1. WTaC2 (space group P4/mmm), on the lattice of NbTaC2: GGA-PBE electronic density of states near the Fermi level (within about 0.2 eV) 0.429 states/eV per atom, mean magnitude of the group velocity on the Fermi surface 7.866 10⁵ m/s, VRH shear modulus G 185.0 GPa, E_VRH 459.4 GPa, C11 526.0 GPa, C12 253.1 GPa
2. GaS (space group P6_3/mmc), optimized from the NiAs prototype: r²SCAN+D3(BJ) electronic density of states near the Fermi level (within about 0.2 eV) 0.266 states/eV per atom, mean magnitude of the group velocity on the Fermi surface 8.768 10⁵ m/s, structural energy difference relative to the P63/mmc form 333.6 meV atom⁻¹
3. C5Si3Ta2 (space group I-4m2), biaxial ε∥ = +1.6%, (001) plane: GGA-PBEsol electronic density of states near the Fermi level (within about 0.2 eV) 0.419 states/eV per atom, total energy per atom referenced to zero strain 5.774 meV atom⁻¹, half-trace of the in-plane stress tensor (compression negative) 4.720 GPa
4. AlAs2Cl2Nb (space group P2/m): r²SCAN+rVV10 electronic density of states near the Fermi level (within about 0.2 eV) 0.436 states/eV per atom
5. RuPd2Ni3Si3 (space group Amm2): r²SCAN electronic density of states near the Fermi level (within about 0.2 eV) 0.440 states/eV per atom
6. CrN2Ti (space group P4/mmm), cell parameters taken from CrZrN2: DFT-LDA electronic density of states near the Fermi level (within about 0.2 eV) 0.467 states/eV per atom, mean magnitude of the group velocity on the Fermi surface 4.408 10⁵ m/s, spin polarization near EF 8.33 %, maximum local spin moment 2.559 μB
7. C2HfSiTa2 (space group P-3m1): GGA-PBEsol electronic density of states near the Fermi level (within about 0.2 eV) 0.578 states/eV per atom
8. BiNaY (space group I4/mmm), biaxial ε∥ = -4.5%, (001) plane: revPBE electronic density of states near the Fermi level (within about 0.2 eV) 0.570 states/eV per atom, total energy per atom referenced to zero strain 42.92 meV atom⁻¹, half-trace of the in-plane stress tensor (compression negative) -5.123 GPa
9. Pt (space group Fm-3m): GGA-PBE electronic density of states near the Fermi level (within about 0.2 eV) 1.900 states/eV per atom, mean magnitude of the group velocity on the Fermi surface 4.002 10⁵ m/s
10. MnPt (space group P4/mmm), at 10 GPa, relaxed from the Cmmm structure: GGA-PBE electronic density of states near the Fermi level (within about 0.2 eV) 0.782 states/eV per atom, spin polarization near EF 11.16 %, maximum local spin moment 3.551 μB; vs experiment: MnPt (P4/mmm) at ambient pressure: ordered moment 4.3 μB (for Mn, neutron diffraction)
11. LaO6Ti2Y (space group P4/mmm), cell parameters taken from LaYAl2O6: GGA-PBEsol electronic density of states near the Fermi level (within about 0.2 eV) 0.325 states/eV per atom
12. Pd (space group Fm-3m): WC electronic density of states near the Fermi level (within about 0.2 eV) 2.266 states/eV per atom, mean magnitude of the group velocity on the Fermi surface 2.761 10⁵ m/s, ħω_p (directional average) 7.026 eV, ⟨ρλ⟩ (orientational average) 4.310 10⁻¹⁶ Ω m²; vs experiment: plasma energy 5.5 eV
13. MnZn3 (space group P-6m2): revTPSS (remark: not the ground state) electronic density of states near the Fermi level (within about 0.2 eV) 0.656 states/eV per atom, mean magnitude of the group velocity on the Fermi surface 3.981 10⁵ m/s, spin polarization near EF -16.74 %, maximum local spin moment 2.816 μB; vs experiment: MnZn3 (α): ordered moment 2.5 μB (for Mn, neutron diffraction)
14. CoMn (space group Pmmn): r²SCAN electronic density of states near the Fermi level (within about 0.2 eV) 1.453 states/eV per atom
15. ordered Zr0.8Ti0.2N (space group R-3m): SCAN electronic density of states near the Fermi level (within about 0.2 eV) 0.335 states/eV per atom
16. ordered Ge0.75Sn0.25 (space group P6_3mc): MS2 (remark: doubtful) electronic density of states near the Fermi level (within about 0.2 eV) 0.037 states/eV per atom
17. NbTaC2 (space group P4/mmm): DFT-LDA electronic density of states near the Fermi level (within about 0.2 eV) 0.330 states/eV per atom, mean magnitude of the group velocity on the Fermi surface 8.590 10⁵ m/s
18. CuInO (space group Cmme), at a pressure of 6 GPa: PBE+D3(BJ) (remark: doubtful) electronic density of states near the Fermi level (within about 0.2 eV) 0.149 states/eV per atom
19. FePdPt2 (space group P4/mmm), cell parameters taken from FePt2Ni: DFT-LDA electronic density of states near the Fermi level (within about 0.2 eV) 1.189 states/eV per atom, mean magnitude of the group velocity on the Fermi surface 3.091 10⁵ m/s, spin polarization near EF -39.69 %, maximum local spin moment 3.035 μB
20. B33 CuZr: GGA-PBE electronic density of states near the Fermi level (within about 0.2 eV) 0.926 states/eV per atom, mean magnitude of the group velocity on the Fermi surface 2.428 10⁵ m/s
21. ordered Na0.5Li0.5Ga4 (space group C2/m): DFT-LDA electronic density of states near the Fermi level (within about 0.2 eV) 0.208 states/eV per atom
22. TiV (space group Pmmn): r²SCAN electronic density of states near the Fermi level (within about 0.2 eV) 1.204 states/eV per atom
23. MoSi4V (space group F222): GGA-PBEsol electronic density of states near the Fermi level (within about 0.2 eV) 0.537 states/eV per atom
24. N5Nb2TiZr2 (space group R-3m), cell parameters taken from Hf2Zr2TiN5: SCAN (remark: doubtful: the k-mesh, or the interpolation on it, may be too coarse) electronic density of states near the Fermi level (within about 0.2 eV) 0.370 states/eV per atom